First-principles data

r2SCAN+rVV10 run on Fm-3m NbN(100) on I-42d AgInTe2(110) (remark: this method failed a lab check: work of separation) finished: separation work = 1.01 J m-2
r2SCAN+rVV10 run on RbHoSe2 (10-11) covered by Cu2HgSiSe4 (110) finished: separation work = 0.435 J m-2, minimum atom–atom distance between film and substrate = 2.39 Å, interface dipole Δ = 1.19 eV
r2SCAN+rVV10 run on BiCuS2 (001) covered by BaNb7O9 (001) (remark: this method failed a lab check: work of separation) finished: separation work = 0.789 J m-2
r2SCAN+rVV10 run on P-3m1 Nd2O3(0001) on Pn-3m Ag2O(100) finished: separation work = 1.25 J m-2, minimum atom–atom distance between film and substrate = 2.12 Å, interface dipole Δ = 0.260 eV
r2SCAN+rVV10 run on SrTiO3 (110) covered by YScO3 (100) finished: separation work = 2.82 J m-2, minimum atom–atom distance between film and substrate = 1.98 Å, interface dipole Δ = -0.283 eV
r2SCAN+rVV10 run on Cu (100) covered by TaNi2 (001), coincidence cell 2 finished: separation work = 3.81 J m-2, minimum atom–atom distance between film and substrate = 2.21 Å, contact potential Vc = 0.542 eV
r2SCAN+rVV10 run on P63/mmc Hf2S(0001) on P43212 ZnP2(001) (remark: this method failed a lab check: work of separation) finished: separation work = 2.57 J m-2
r2SCAN+rVV10 run on SiC (110) (F-43m) covered by Si3Ge (112) [diamond structure (110)] finished: separation work = 3.29 J m-2, minimum atom–atom distance between film and substrate = 1.88 Å, interface dipole Δ = 0.175 eV
r2SCAN+rVV10 run on KLaO2 (0001) covered by hexagonal BN (0001) finished: separation work = 0.196 J m-2, minimum atom–atom distance between film and substrate = 3.21 Å, interface dipole Δ = 0.216 eV
r2SCAN+rVV10 run on P63/mmc SrCuAs(10-12) on I-42d CuInSe2(110) finished: separation work = 1.24 J m-2, minimum atom–atom distance between film and substrate = 2.35 Å, interface dipole Δ = -1.49 eV
r2SCAN+rVV10 run on TiN (100) covered by Cr2AlC (10-10) finished: separation work = 1.25 J m-2, minimum atom–atom distance between film and substrate = 1.93 Å, contact potential Vc = 1.62 eV
r2SCAN+rVV10 run on Lu2Si2O7 (110) covered by ZrMo2O8 (11-1) finished: separation work = 1.75 J m-2, minimum atom–atom distance between film and substrate = 2.15 Å, interface dipole Δ = 0.574 eV
r2SCAN+rVV10 run on NiTiO3 (0001) covered by TaN (11-20) (P-6m2) (remark: this method failed a lab check: work of separation) finished: separation work = 2.84 J m-2
r2SCAN+rVV10 run on P63mc GaN(0001)A on P63/mmc MoTe2(0001), fit 2 finished: separation work = 0.601 J m-2, minimum atom–atom distance between film and substrate = 2.04 Å, interface dipole Δ = 0.594 eV
r2SCAN+rVV10 run on AlGaN2 (110) [wurtzite (10-10)] covered by ZrSe2 (0001) finished: separation work = 0.490 J m-2, minimum atom–atom distance between film and substrate = 2.62 Å, interface dipole Δ = 0.0934 eV
r2SCAN+rVV10 run on Fm-3m TiN(100) on Fm-3m Na2S(110), fit 2 (remark: this method failed a lab check: work of separation) finished: separation work = 0.483 J m-2